Within LAK on r2SCAN geometries, an In atom (neighbours O at 2.02, 2.09 and 2.16 Å; nearest metal In at 3.21 Å; 1.88 Å from the defect) with the most spin in its sphere at an O vacancy (charge +1; the missing O was bonded to 3 In; nearest metals In at 1.9 Å, In at 2.1 Å, In at 2.3 Å, In at 3.4 Å and In at 3.4 Å) in a-In-Ga-O (cation ratio In:Ga = 2:1) (remark: not checked against measurements; a learned potential made the glass; the isotropic part lacks core polarization; this form is never the stable one in HSE06) is found to have an isotropic ¹¹⁵In hyperfine coupling of 2948 MHz, a principal ¹¹⁵In hyperfine value (smallest in size) of 2859 MHz, a principal ¹¹⁵In hyperfine value (middle in size) of 2865 MHz and a principal ¹¹⁵In hyperfine value (largest in size) of 3120 MHz.
An In atom (neighbours O at 2.14, 2.15, 2.17, 2.17 and 2.45 Å; nearest metal Ga at 3.16 Å; 2.24 Å from the defect) at an O vacancy (charge +1; the missing O was bonded to 3 In and 1 Zn; nearest metals In at 2.1 Å, Zn at 2.2 Å, In at 2.2 Å, In at 2.6 Å and Ga at 3.3 Å) in a-InGaZnO (In:Ga:Zn = 2:1:1) was studied in LAK on r2SCAN geometries (remark: not checked against measurements; a learned potential made the glass; it may ionize in a larger cell; the isotropic part lacks core polarization; this form is never the stable one in HSE06), where its isotropic ¹¹⁵In hyperfine coupling equals 1259 MHz, its principal ¹¹⁵In hyperfine value (smallest in size) equals 1229 MHz, its principal ¹¹⁵In hyperfine value (middle in size) equals 1232 MHz and its principal ¹¹⁵In hyperfine value (largest in size) equals 1317 MHz.